Simulation summary

crystal  space group  theory  result
cubic Ca-Y-Ag-Au compound CaYAgAu  F-43m, No. 216  DFT (r2SCAN)  intensity reflection coefficient at 450 nm 35 %; intensity reflection coefficient at 550 nm 31 %; intensity reflection coefficient at 633 nm 57 %; intensity reflection coefficient at 650 nm 62 %
orthorhombic BaPtBiAs (barium platinum bismuth arsenide)  Cmcm, No. 63  r2SCAN+rVV10  V_zz(Ba) 2.26 ×10²¹ V/m²; Ba-site field-gradient asymmetry parameter 0.42; Ba NQCC (absolute value) 12.9 MHz; highest NQR transition frequency for Ba 6.63 MHz; V_zz(Bi) -77.7 ×10²¹ V/m²; Bi-site field-gradient asymmetry parameter 0.19
tetragonal Ag-Ga compound Ag4Ga  I4/m, No. 87  DFT (r2SCAN)  interband ε_2 averaged over 800–2500 nm 38
rhombohedral Ag5IO6 (silver orthoperiodate)  R-3c, No. 167  DFT (r2SCAN)  band-gap shift per unit pressure 3.9 meV/GPa; calculated V(dE_g/dV) -0.39 eV; calculated a_V (lowest direct gap) -0.60 eV; modulus of hydrostatic compression 100 GPa